Simulation summary

Within r²SCAN and HSE06, GdCuO2 (space group R-3m) is found to have a ν of the strongest IR band of 300 cm⁻¹, an intensity of the strongest IR band of 1283 km/mol, a total IR intensity of 2133 km/mol and a wavenumber of the highest-lying longitudinal polar phonon of 723 cm⁻¹.

2H-molybdenum diselenide (space group P6_3/mmc, hexagonal) was studied in r²SCAN+rVV10 and r²SCAN, where its average longitudinal optical (LO) phonon energy equals 37 meV.

Electrons in Ba3SrCa2W2O12 (space group P1, triclinic) was studied in HSE06 with spin–orbit coupling, where its absolute Seebeck coefficient S(T = 300 K) at doping level N = 1e+18 cm⁻³ equals -593 μV K⁻¹, its absolute Seebeck coefficient S(T = 300 K) at doping level N = 1e+19 cm⁻³ equals -397 μV K⁻¹, its absolute Seebeck coefficient S(T = 300 K) at doping level N = 1e+20 cm⁻³ equals -214 μV K⁻¹ and its absolute Seebeck coefficient S(T = 300 K) at doping level N = 1e+21 cm⁻³ equals -72 μV K⁻¹.

Within r2SCAN, K3MnCrO8 (space group R3m, rhombohedral) (remark: signs depend on the cell's orientation) is found to have a SHG coefficient d33 of 82.1 pm/V, a SHG coefficient d31 of -10.8 pm/V and a SHG coefficient d22 of -0.97 pm/V.

Within r²SCAN+rVV10, C6H4Br2 (space group P2_1/c, monoclinic) is found to have an average phonon frequency of the C atoms of 827 cm⁻¹, an average phonon frequency of the H atoms of 1650 cm⁻¹ and an average phonon frequency of the Br atoms of 115 cm⁻¹.

CuInF5 (space group C2/c, monoclinic) was studied in r2SCAN, where its constant-volume specific heat capacity at 298 K equals 0.544 J g⁻¹ K⁻¹.

The Mn 2p3/2 core level of CuMnO2 (space group C2/m) was studied in HSE06, where its core-level binding energy referenced to the VBM equals 638.22 eV.

Within r²SCAN+rVV10, CdIn4Sb4Se (space group R3m, rhombohedral) (at T = 300 K) is found to have an ω at 50% κ_ph accumulation (100 nm grains) of 41 cm⁻¹ and an ω at 90% κ_ph accumulation (100 nm grains) of 97 cm⁻¹.